{"compound": "wurtzite AlN", "system": "defect pair of a Mg dopant on an Al site and a N vacancy, charge +1, spin 1/2, about Cs symmetry, nucleus: Al with 4 N at 1.87 to 1.92 Å, 2.98 Å from the atom with the most spin, mean of 2 alike", "method": "PBEsol on HSE06 geometries", "²⁷Al nuclear quadrupole coupling constant (NQCC) [MHz]": -2.98, "spin density integrated over the atom's Voronoi cell [electrons]": 0.003}
{"compound": "corundum (Al₂O₃)", "system": "defect pair of a Cl dopant on an O site and a Ge dopant on an Al site, charge -1, spin 1/2, about C1 symmetry, nucleus: Al with 6 O at 1.87 to 2.06 Å, 2.82 Å from the atom with the most spin", "method": "PBEsol on HSE06 geometries", "²⁷Al nuclear quadrupole coupling constant (NQCC) [MHz]": 2.78, "spin density integrated over the atom's Voronoi cell [electrons]": 0.064}